Calculated properties

Crystal; System; Theory; Remark; Result
pristine Co(0001); "surface Co atom (bonded to H and 9 Co, and to C of the adsorbate; level with the adsorbate-free surface's top heavy atom; one of 2 alike) beside intact adsorbed MgCp2, 1.19 nm⁻² coverage"; PBEsol ΔSCF on r²SCAN+rVV10 geometries; "its lab check passed, but had no case like this; partly dissociated, with a bond stretched by over 18%; at best metastable, as a reacted form is lower; about the mean of a spin-split line"; E_B(Co 2p3/2) − E_B(substrate Co 2p3/2) -0.18 eV
clean CoSi2(111) surface with Si–Co–Si trilayer termination; "surface Co atom (bonded to 7 Si, and to Cl of the adsorbate; 0.5 Å below the adsorbate-free surface's top heavy atom) beside reacted GaCl3 (split into Cl2Ga (on Co and Si) and Cl (on Co and Si)), 0.91 nm⁻² coverage"; r²SCAN ΔSCF on r²SCAN+rVV10 geometries; "its lab check passed, but had no case like this; other products may be lower"; "E_B(Co 2p3/2) − E_B(substrate Co 2p3/2) -0.22 eV; Co 2p3/2 BE shift from the substrate line (initial-state part only) -0.06 eV; final-state (screening) contribution to the Co 2p3/2 binding energy shift from the substrate line -0.16 eV"